Relaxed structures from a DFT study of the Ga vacancy at the Ga core of the 30° Shockley partial in GaP (F-43m)

They can include metastable forms and reference structures, such as a clean host or a free molecule. Learned potentials proposed many of the starting structures, and made any amorphous part.

The defect in the dipole's cell (Ga287P288, charge +2, net moment 1 μB), relaxed in r2SCAN:
575
Lattice="20.6184 -18.908 0.9328 19.5518 18.908 -0.8187 0 0 15.4207" pbc="T T T"
P 12.012 9.044 -0.327
Ga 27.625 9.815 -0.271
P 16.532 5.9 -0.163
Ga 25.435 6.683 -0.165
P 18.735 9.039 -0.155
P 25.41 9.034 -0.19
Ga 14.254 9.828 -0.224
P 14.275 12.201 -0.211
Ga 16.599 3.543 -0.091
P 23.224 5.889 -0.119
Ga 18.761 6.68 -0.128
Ga 20.962 9.82 -0.146
P 20.964 12.18 -0.128
Ga 16.521 12.972 -0.145
Ga 23.185 12.962 -0.15
P 16.58 15.337 -0.081
P 23.207 15.321 -0.087
P 21.076 2.744 -0.032
Ga 23.285 3.533 -0.043
Ga 18.826 16.136 -0.047
P 12.475 -0.443 0.148
P 18.993 -0.394 0.094
P 25.692 -0.403 0.138
Ga 14.631 0.397 0.069
Ga 21.214 0.388 0.099
P 16.895 -3.536 0.215
P 23.608 -3.542 0.239
Ga 19.113 -2.751 0.194
Ga 27.873 0.443 0.152
Ga 12.496 -2.808 0.281
Ga 25.84 -2.766 0.294
P 28.166 -6.682 0.416
Ga 10.317 -6.06 0.447
P 30.424 -3.475 0.447
Ga 30.405 -5.871 0.512
P 10.347 -3.746 0.454
P 8.074 -6.75 0.569
Ga 5.861 -2.793 0.68
Ga 32.705 -2.768 0.77
P 5.9 -0.415 0.813
Ga 3.751 0.424 0.908
P 39.618 -0.401 1.015
P 32.973 -0.402 1.058
Ga 37.418 0.411 1.055
P 4.058 2.771 1.141
Ga 6.33 3.539 1.215
P 6.385 5.902 1.322
Ga 33.224 3.636 1.415
P 33.217 5.972 1.461
Ga 8.639 6.656 1.51
P 9.21 -0.603 1.613
P 10.987 2.695 1.632
Ga 28.758 6.721 1.648
P 28.75 9.066 1.645
Ga 10.891 9.855 1.577
P 31.005 2.906 1.653
Ga 13.215 3.529 1.746
P 13.162 5.891 1.671
Ga 15.398 6.681 1.748
P 15.382 9.045 1.716
Ga 24.295 9.817 1.745
Ga 31.043 0.612 1.772
Ga 26.598 3.557 1.846
P 19.883 5.892 1.809
P 26.558 5.91 1.758
Ga 22.104 6.676 1.805
P 22.076 9.034 1.779
Ga 17.617 9.825 1.768
P 17.631 12.188 1.786
P 24.292 12.172 1.762
Ga 19.863 12.972 1.808
P 17.728 2.75 1.862
P 24.408 2.745 1.891
Ga 19.949 3.535 1.88
P 19.911 15.334 1.875
Ga 22.14 16.132 1.867
P 15.661 -0.397 2.048
P 22.363 -0.398 2.039
Ga 11.304 0.372 1.999
Ga 17.874 0.395 2.017
P 18.014 -16.134 2.083
Ga 20.243 -15.337 2.062
P 20.247 -3.536 2.129
Ga 15.784 -2.755 2.143
Ga 22.471 -2.756 2.149
P 29.009 -0.376 2.125
Ga 24.581 0.391 2.063
P 20.3 -12.977 2.151
Ga 15.884 -12.163 2.206
Ga 22.534 -12.193 2.17
P 15.876 -9.813 2.237
P 22.555 -9.83 2.206
Ga 18.099 -9.032 2.2
P 18.075 -6.676 2.192
P 24.786 -6.685 2.241
Ga 20.3 -5.895 2.185
P 13.578 -3.559 2.225
Ga 24.791 -9.051 2.258
Ga 13.616 -5.917 2.263
Ga 27.022 -5.9 2.32
P 26.995 -3.529 2.252
Ga 9.189 -2.891 2.304
Ga 29.24 -2.746 2.335
P 29.278 -9.869 2.409
Ga 11.42 -9.069 2.368
P 11.407 -6.723 2.396
P 31.525 -6.667 2.475
Ga 6.956 -5.964 2.507
Ga 33.774 -5.902 2.642
P 6.973 -3.613 2.555
Ga 7.206 0.388 2.624
P 33.819 -3.532 2.711
Ga 36.089 -2.775 2.784
P 2.721 -0.407 2.838
Ga 0.524 0.407 2.878
P 36.317 -0.412 2.955
Ga 34.138 0.391 3.08
P 7.498 2.706 3.132
P 34.279 2.776 3.293
Ga 32.101 6.726 3.414
Ga 9.78 3.44 3.484
P 9.774 5.831 3.469
P 12.013 9.041 3.525
Ga 29.875 3.624 3.627
P 29.881 5.967 3.558
Ga 12.012 6.659 3.573
Ga 14.253 9.829 3.631
Ga 27.629 9.838 3.582
P 14.273 12.201 3.64
P 14.354 2.742 3.716
P 16.527 5.893 3.693
P 23.226 5.895 3.734
Ga 18.759 6.677 3.727
Ga 25.436 6.693 3.687
P 18.737 9.039 3.7
P 25.414 9.046 3.664
Ga 20.965 9.823 3.709
P 20.975 12.185 3.727
Ga 16.516 12.975 3.713
Ga 23.2 12.973 3.705
P 21.078 2.746 3.819
P 27.715 2.767 3.764
Ga 16.589 3.532 3.767
Ga 23.286 3.538 3.807
P 16.567 15.337 3.779
P 23.251 15.336 3.767
Ga 18.809 16.13 3.812
P 19.016 -0.399 3.94
Ga 14.481 0.392 3.945
Ga 21.222 0.39 3.94
P 21.334 -16.136 3.984
Ga 16.93 -15.324 4.033
Ga 23.575 -15.34 4.008
Ga 19.122 -2.756 4.047
P 12.236 -0.417 4.044
P 25.74 -0.383 4.009
P 16.974 -12.967 4.115
P 23.643 -12.98 4.1
Ga 19.199 -12.18 4.089
P 19.208 -9.821 4.124
Ga 21.438 -9.039 4.131
P 21.423 -6.678 4.121
Ga 16.959 -5.902 4.121
P 16.908 -3.545 4.068
P 23.612 -3.535 4.095
Ga 12.443 -2.77 4.139
Ga 27.973 0.43 4.126
Ga 25.886 -12.202 4.172
P 25.917 -9.834 4.198
Ga 14.763 -9.046 4.177
P 14.742 -6.694 4.174
Ga 23.655 -5.898 4.155
Ga 25.843 -2.743 4.154
P 12.548 -9.844 4.26
Ga 28.159 -9.051 4.31
P 28.169 -6.669 4.27
Ga 10.261 -5.898 4.311
P 10.223 -3.509 4.323
P 30.427 -3.437 4.314
P 8.062 -6.72 4.425
Ga 30.4 -5.829 4.37
Ga 5.933 -2.794 4.53
Ga 32.688 -2.593 4.595
P 6.176 -0.425 4.626
Ga 3.928 0.396 4.736
P 32.686 -0.213 4.77
P 39.571 -0.408 4.89
Ga 37.378 0.404 4.926
P 4.088 2.758 4.988
Ga 6.348 3.528 5.056
Ga 33.174 3.596 5.243
P 6.395 5.896 5.166
P 33.199 5.951 5.315
Ga 8.644 6.657 5.357
Ga 10.893 9.856 5.426
P 10.946 2.671 5.511
P 30.99 2.794 5.472
P 13.151 5.875 5.53
Ga 28.752 6.732 5.49
P 28.746 9.074 5.493
Ga 13.196 3.506 5.611
P 26.552 5.916 5.609
Ga 15.391 6.672 5.603
P 15.379 9.039 5.569
P 22.075 9.032 5.635
Ga 17.616 9.822 5.622
Ga 24.293 9.814 5.6
P 17.631 12.186 5.639
P 24.287 12.167 5.623
P 17.732 2.749 5.713
P 24.401 2.746 5.742
Ga 19.951 3.534 5.732
Ga 26.594 3.562 5.679
P 19.885 5.892 5.663
Ga 22.105 6.675 5.659
Ga 19.864 12.972 5.661
P 19.915 15.334 5.723
Ga 22.145 16.136 5.709
P 15.68 -0.403 5.846
Ga 17.885 0.394 5.839
P 18.011 -16.138 5.939
Ga 20.236 -15.335 5.922
P 22.332 -0.403 5.888
Ga 24.54 0.387 5.882
P 20.299 -12.975 6.007
Ga 22.531 -12.185 6.026
Ga 20.295 -5.9 6.042
P 13.58 -3.564 6.046
P 20.24 -3.541 5.989
Ga 15.785 -2.76 5.983
Ga 22.464 -2.761 6.001
P 29.261 -0.202 6.026
Ga 11.18 0.363 6.049
Ga 15.873 -12.179 6.058
P 15.868 -9.824 6.096
P 22.556 -9.823 6.061
Ga 18.094 -9.04 6.057
Ga 24.794 -9.041 6.113
P 18.069 -6.682 6.052
P 24.795 -6.673 6.096
Ga 13.62 -5.921 6.101
P 27.022 -3.497 6.101
Ga 11.419 -9.072 6.186
P 11.409 -6.727 6.186
Ga 27.034 -5.873 6.171
Ga 29.245 -2.576 6.162
P 29.281 -9.868 6.258
P 31.526 -6.667 6.316
Ga 6.951 -5.974 6.378
Ga 9.159 -2.888 6.373
Ga 33.766 -5.881 6.473
P 6.95 -3.628 6.45
P 33.805 -3.5 6.516
Ga 36.07 -2.753 6.634
P 2.745 -0.4 6.636
Ga 0.539 0.406 6.694
Ga 7.081 0.406 6.678
Ga 33.956 0.435 6.695
P 36.187 -0.383 6.8
P 7.463 2.734 7.008
P 9.157 -0.597 7.06
P 34.252 2.773 7.128
P 9.767 5.844 7.325
Ga 32.09 6.742 7.256
Ga 9.758 3.461 7.352
Ga 29.855 3.612 7.359
P 29.874 5.963 7.391
Ga 12.01 6.663 7.427
P 12.013 9.044 7.377
Ga 27.623 9.819 7.44
P 16.533 5.899 7.547
Ga 25.432 6.686 7.54
P 25.408 9.037 7.521
Ga 14.252 9.837 7.478
P 14.27 12.214 7.479
P 14.377 2.742 7.57
P 27.693 2.766 7.611
Ga 16.6 3.542 7.619
P 23.222 5.891 7.591
Ga 18.763 6.679 7.582
P 18.736 9.038 7.555
Ga 20.963 9.819 7.564
P 20.965 12.179 7.583
Ga 16.516 12.982 7.561
Ga 23.186 12.961 7.562
P 16.57 15.349 7.621
P 23.208 15.32 7.624
Ga 27.821 0.39 7.726
P 21.071 2.744 7.676
Ga 23.28 3.534 7.658
Ga 18.817 16.139 7.661
P 21.34 -16.138 7.833
P 18.984 -0.396 7.801
P 25.635 -0.406 7.843
Ga 14.632 0.397 7.779
Ga 21.201 0.388 7.799
Ga 16.916 -15.336 7.879
Ga 23.582 -15.344 7.853
P 23.645 -12.983 7.947
Ga 19.192 -12.187 7.942
P 16.892 -3.539 7.925
P 23.6 -3.548 7.948
Ga 19.11 -2.753 7.902
P 12.476 -0.443 7.859
P 16.966 -12.977 7.968
Ga 25.89 -12.213 8.02
P 19.205 -9.828 7.979
P 25.917 -9.842 8.05
Ga 14.753 -9.04 8.031
Ga 21.434 -9.045 7.986
P 14.727 -6.685 8.031
P 21.419 -6.686 7.975
Ga 16.948 -5.898 7.977
Ga 23.649 -5.907 8.007
Ga 12.496 -2.808 7.991
Ga 25.828 -2.76 7.983
P 12.528 -9.816 8.113
P 28.167 -6.677 8.12
P 30.418 -3.463 8.131
Ga 28.158 -9.059 8.161
Ga 10.317 -6.058 8.158
Ga 30.401 -5.856 8.211
P 10.348 -3.745 8.165
P 8.073 -6.747 8.28
Ga 5.862 -2.793 8.391
Ga 32.686 -2.759 8.46
P 5.902 -0.416 8.525
Ga 3.753 0.423 8.62
P 32.929 -0.382 8.702
P 39.578 -0.396 8.725
Ga 37.359 0.408 8.74
P 4.059 2.77 8.852
Ga 6.331 3.538 8.926
P 6.385 5.901 9.032
Ga 30.916 0.614 9.114
Ga 33.202 3.632 9.07
P 33.206 5.968 9.158
Ga 8.639 6.654 9.219
P 9.213 -0.604 9.325
P 10.988 2.695 9.342
P 30.978 2.9 9.298
Ga 28.756 6.719 9.34
Ga 10.891 9.846 9.282
P 13.162 5.891 9.38
P 15.38 9.048 9.42
P 28.75 9.064 9.351
Ga 13.216 3.529 9.456
Ga 26.585 3.564 9.519
P 19.884 5.892 9.521
P 26.553 5.915 9.466
Ga 15.398 6.682 9.456
Ga 22.105 6.676 9.515
P 22.077 9.033 9.491
Ga 17.617 9.826 9.476
Ga 24.296 9.817 9.457
P 17.629 12.191 9.49
P 24.292 12.172 9.474
Ga 19.862 12.973 9.517
P 17.728 2.749 9.573
P 24.397 2.749 9.6
Ga 19.949 3.534 9.591
P 19.909 15.336 9.581
Ga 22.139 16.132 9.575
P 22.329 -0.403 9.747
Ga 11.306 0.371 9.711
Ga 17.874 0.395 9.729
Ga 24.531 0.395 9.744
P 18.003 -16.139 9.788
Ga 20.235 -15.341 9.772
P 20.24 -3.541 9.84
P 15.662 -0.398 9.76
P 28.963 -0.396 9.759
P 20.296 -12.981 9.86
Ga 15.877 -12.168 9.907
Ga 22.531 -12.196 9.879
P 15.872 -9.818 9.945
P 22.552 -9.834 9.915
Ga 18.095 -9.036 9.909
P 18.071 -6.68 9.902
P 24.782 -6.69 9.949
Ga 20.296 -5.899 9.894
P 13.577 -3.56 9.936
P 26.988 -3.538 9.95
Ga 15.784 -2.756 9.854
Ga 22.464 -2.761 9.854
Ga 24.789 -9.056 9.966
Ga 13.616 -5.918 9.972
Ga 27.019 -5.908 10.024
Ga 9.19 -2.891 10.016
Ga 29.231 -2.753 10.008
P 29.277 -9.872 10.115
Ga 11.42 -9.07 10.075
P 11.407 -6.724 10.106
P 31.526 -6.677 10.17
Ga 6.957 -5.965 10.22
Ga 33.776 -5.919 10.34
P 6.974 -3.613 10.266
Ga 7.209 0.387 10.335
P 33.822 -3.544 10.395
Ga 36.085 -2.774 10.491
P 2.711 -0.406 10.545
Ga 0.51 0.407 10.578
P 36.248 -0.4 10.667
Ga 34.075 0.46 10.669
P 7.499 2.706 10.842
P 34.245 2.804 10.982
Ga 32.107 6.728 11.113
Ga 9.78 3.439 11.194
P 9.774 5.83 11.178
P 12.013 9.038 11.234
Ga 29.85 3.639 11.255
P 29.882 5.969 11.255
Ga 12.012 6.657 11.283
Ga 14.254 9.823 11.338
Ga 27.632 9.832 11.294
P 14.274 12.195 11.346
P 14.354 2.743 11.427
P 16.526 5.895 11.402
P 23.227 5.896 11.447
Ga 18.758 6.677 11.437
Ga 25.437 6.692 11.397
P 18.736 9.039 11.409
P 25.416 9.045 11.377
Ga 20.964 9.823 11.419
P 20.974 12.186 11.436
Ga 16.517 12.971 11.419
Ga 23.2 12.972 11.415
P 21.078 2.746 11.534
P 27.699 2.781 11.462
Ga 16.589 3.534 11.478
Ga 23.284 3.54 11.518
P 16.568 15.338 11.483
P 23.25 15.336 11.475
Ga 18.811 16.131 11.519
P 21.33 -16.137 11.692
Ga 16.925 -15.326 11.732
Ga 23.573 -15.342 11.717
P 19.014 -0.399 11.656
P 25.671 -0.407 11.695
Ga 14.483 0.393 11.657
Ga 21.219 0.391 11.66
Ga 27.847 0.442 11.663
P 16.965 -12.969 11.821
P 23.639 -12.982 11.81
Ga 19.194 -12.184 11.795
P 19.204 -9.825 11.834
Ga 21.434 -9.044 11.84
P 21.418 -6.683 11.83
Ga 16.958 -5.902 11.831
P 16.908 -3.545 11.779
P 23.602 -3.545 11.803
Ga 19.122 -2.756 11.759
Ga 25.834 -2.769 11.847
P 12.237 -0.418 11.756
Ga 25.884 -12.207 11.882
P 25.913 -9.84 11.907
Ga 14.764 -9.045 11.886
P 14.742 -6.694 11.884
Ga 23.65 -5.908 11.863
Ga 12.444 -2.771 11.85
P 12.548 -9.844 11.968
Ga 28.157 -9.064 12.018
P 28.165 -6.683 11.977
Ga 10.262 -5.9 12.022
P 10.224 -3.511 12.035
P 30.421 -3.482 12.001
P 8.065 -6.724 12.136
Ga 30.405 -5.879 12.072
Ga 5.933 -2.794 12.24
Ga 32.696 -2.778 12.324
P 6.175 -0.426 12.335
Ga 3.926 0.396 12.44
P 32.945 -0.394 12.589
P 39.557 -0.405 12.592
Ga 37.365 0.414 12.623
P 4.087 2.757 12.697
Ga 6.347 3.526 12.766
P 6.393 5.893 12.876
Ga 33.218 3.647 12.954
P 33.212 5.979 13.027
Ga 30.977 0.633 13.129
Ga 8.643 6.652 13.068
Ga 10.893 9.844 13.139
P 10.946 2.671 13.222
P 30.993 2.917 13.183
P 13.15 5.876 13.241
Ga 28.76 6.72 13.205
P 28.752 9.063 13.204
Ga 13.195 3.506 13.322
P 26.558 5.913 13.322
Ga 15.39 6.671 13.314
P 15.377 9.039 13.281
P 22.075 9.032 13.345
Ga 17.615 9.82 13.331
Ga 24.294 9.813 13.312
P 17.631 12.185 13.347
P 24.286 12.167 13.333
P 17.732 2.751 13.425
Ga 19.951 3.535 13.445
Ga 26.592 3.563 13.395
P 19.884 5.893 13.374
Ga 22.104 6.676 13.371
Ga 19.864 12.971 13.369
P 19.915 15.335 13.43
Ga 22.145 16.136 13.417
P 24.404 2.746 13.457
P 17.999 -16.133 13.646
Ga 20.233 -15.335 13.628
P 15.681 -0.402 13.559
P 22.344 -0.402 13.607
P 28.998 -0.388 13.648
Ga 17.886 0.395 13.555
Ga 24.552 0.392 13.61
P 20.294 -12.976 13.716
Ga 22.528 -12.189 13.736
P 20.243 -3.539 13.7
Ga 15.786 -2.759 13.694
Ga 22.467 -2.761 13.714
Ga 15.885 -12.163 13.769
P 15.874 -9.813 13.807
P 22.551 -9.828 13.771
Ga 24.789 -9.053 13.824
Ga 18.098 -9.034 13.768
P 18.072 -6.677 13.762
P 24.784 -6.686 13.806
Ga 13.621 -5.921 13.812
Ga 20.298 -5.898 13.753
P 13.58 -3.564 13.757
P 26.992 -3.537 13.812
Ga 11.18 0.363 13.76
Ga 11.423 -9.074 13.897
P 11.41 -6.729 13.897
Ga 27.023 -5.91 13.883
Ga 29.236 -2.764 13.881
P 29.279 -9.874 13.97
P 31.528 -6.68 14.033
Ga 6.951 -5.976 14.088
Ga 9.158 -2.889 14.084
Ga 33.779 -5.925 14.201
P 6.95 -3.629 14.16
P 33.825 -3.55 14.26
P 2.747 -0.4 14.339
Ga 36.089 -2.778 14.353
Ga 0.544 0.409 14.394
Ga 7.08 0.406 14.387
P 36.258 -0.404 14.538
Ga 34.088 0.46 14.582
P 7.462 2.734 14.718
P 9.155 -0.598 14.769
P 34.254 2.803 14.854
P 9.766 5.844 15.037
Ga 32.104 6.75 14.982
Ga 9.757 3.46 15.063
P 29.886 5.972 15.122
Ga 12.009 6.663 15.141
Ga 29.865 3.637 15.158
P 14.376 2.742 15.28
P 27.711 2.78 15.33
P 21.338 -16.136 15.539
Ga 16.932 -15.324 15.598
Ga 23.582 -15.343 15.561
P 16.97 -12.968 15.681
P 23.644 -12.983 15.657
Ga 19.197 -12.183 15.655
Ga 25.89 -12.214 15.731
P 19.208 -9.824 15.69
Ga 14.757 -9.035 15.744
Ga 21.437 -9.042 15.697
P 14.73 -6.682 15.742
P 21.422 -6.682 15.686
Ga 16.951 -5.895 15.688
Ga 23.653 -5.904 15.72
P 12.532 -9.812 15.827
P 25.916 -9.843 15.761
Ga 28.158 -9.064 15.874
